PBEsol run on zeta-diiron nitride, (001) surface plane, film 4.7 angstroms in thickness (remark: doubtful: it includes the strain energy of another functional's geometry) finished: surface energy = 1.88 J/m2
PBE run on Cd2Ba3Sb4 in C2/m, (010) surface plane, film 4.9 angstroms in thickness finished: surface energy = 0.49 J/m2
PBE run on AlGaAsSb in P3m1, (11-20) surface plane, film 8.5 angstroms in thickness finished: surface energy = 0.41 J/m2
PBE run on CuMn in R-3m, (11-20) surface plane, film 6.4 angstroms in thickness (remark: not the ground state) finished: surface energy = 1.55 J/m2
PBE run on La2Sb in I4/mmm, (100) surface plane, film 4.7 angstroms in thickness finished: surface energy = 0.78 J/m2
PET-OMAD-S (machine-learned potential) run on Be2CaGe2 in P4/nmm, (100) surface plane, film 8.1 angstroms in thickness finished: surface energy = 0.98 J/m2
r2SCAN run on zinc-blende InAs in F-43m, (110) surface, 6.6 Å film (remark: doubtful: it includes the strain energy of another functional's geometry) finished: surface energy = 0.61 J/m2; vs experimental value: surface energy 0.43 J/m² (single crystal, (110) face, indentation)
PBEsol run on AlTa in P4/mmm, (110) surface plane, film 9.9 angstroms in thickness finished: surface energy = 2.27 J/m2
EAM (force field) run on hcp ruthenium in P6_3/mmc, (10-10) surface plane, film 9.3 angstroms in thickness finished: surface energy = 2.93 J/m2
r2SCAN run on LuF3 (lutetium fluoride) in P-3m1, (11-20) surface plane, film 3.9 angstroms in thickness finished: surface energy = 0.34 J/m2
PBEsol run on Cu (copper) in Fm-3m, (110) surface plane, film 8.9 angstroms in thickness finished: surface energy = 1.86 J/m2; vs experimental value: Cu (Fm-3m): mean surface energy 1.78 J/m²
LDA run on ordered CdSe0.5Te0.5 in P3m1, (11-20) surface plane, film 6.7 angstroms in thickness (remark: doubtful: it includes the strain energy of another functional's geometry) finished: surface energy = 0.40 J/m2
MACE-MPA-0 (machine-learned potential) run on body-centered tetragonal indium, (001) surface plane, film 11.6 angstroms in thickness (remark: doubtful) finished: surface energy = 0.36 J/m2; vs experimental value: In (I4/mmm): mean surface energy 0.63 J/m² (generally measured just below melting point)
MACE-MPA-0 (machine-learned potential) run on NbTi2N3 in P-3m1, (10-10) surface plane, film 10.4 angstroms in thickness finished: surface energy = 2.44 J/m2
PBEsol run on Zn2MgO3 in Immm, (001) surface plane, film 13.5 angstroms in thickness finished: surface energy = 1.76 J/m2
SevenNet-0 (machine-learned potential) run on AlInCu2O4 in R-3m, (11-20) surface plane, film 4.6 angstroms in thickness finished: surface energy = 0.79 J/m2
PBEsol run on InBi in P63/mmc, (10-10) surface, 10.8 Å film finished: surface energy = 0.39 J/m2
r²SCAN+D3(BJ) run on GaAl2P2As in Imm2, (010) surface, 5.9 Å film finished: surface energy = 1.14 J/m2
MEAM (force field) run on rock-salt TiC in Fm-3m, (001) surface, 8.7 Å film finished: surface energy = 2.97 J/m2; vs experimental value: TiC (Fm-3m): mean surface energy 1.19 J/m² (polycrystal)
MACE-MPA-0 (machine-learned potential) run on Ga5As4Sb in R3m, (11-20) surface, 6.1 Å film finished: surface energy = 0.52 J/m2
PBEsol+D3 run on InAl2BP4 in P3m1, (11-20) surface, 3.8 Å film (remark: doubtful: it includes the strain energy of another functional's geometry) finished: surface energy = 0.59 J/m2
PBE run on RuNiAl6 in P-6m2, (11-20) surface, 4.2 Å film (remark: doubtful: it includes the strain energy of another functional's geometry) finished: surface energy = 1.30 J/m2
r2SCAN run on C40 VSi2 in P6222, (0001) surface, 4.2 Å film (remark: doubtful: it includes the strain energy of another functional's geometry) finished: surface energy = 2.20 J/m2
PBE+D3(BJ) run on Rh2O3(II)-type aluminum oxide, (010) surface plane, film 9.6 angstroms in thickness (remark: doubtful: it includes the strain energy of another functional's geometry) finished: surface energy = 2.42 J/m2; vs experimental value: Al2O3 (phase not stated): mean surface energy 0.905 J/m² (polycrystal)
SevenNet-0 (machine-learned potential) run on L12-ordered NiPt3, (111) surface plane, film 6.7 angstroms in thickness (remark: not the ground state) finished: surface energy = 1.75 J/m2
PBE run on cubic boron phosphide, (110) surface plane, film 4.8 angstroms in thickness finished: surface energy = 1.97 J/m2
TPSS run on RbAu (rubidium auride) in Pm-3m, (110) surface plane, film 17.8 angstroms in thickness (remark: doubtful: it includes the strain energy of another functional's geometry) finished: surface energy = 0.13 J/m2
PBEsol run on CdHgSTe in P3m1, (11-20) surface plane, film 4.4 angstroms in thickness finished: surface energy = 0.17 J/m2
PET-OMAD-S (machine-learned potential) run on Ag2Sc in I4/mmm, (110) surface plane, film 5.0 angstroms in thickness finished: surface energy = 1.19 J/m2
LDA run on rock-salt ScN in Fm-3m, (001) surface, 11.3 Å film finished: surface energy = 1.51 J/m2
LDA run on chalcopyrite silver thiogallate, (110) surface plane, film 6.0 angstroms in thickness (remark: doubtful: it includes the strain energy of another functional's geometry) finished: surface energy = 0.57 J/m2
LDA run on TiSc2SiO7 in Cm, (010) surface plane, film 4.3 angstroms in thickness finished: surface energy = 1.60 J/m2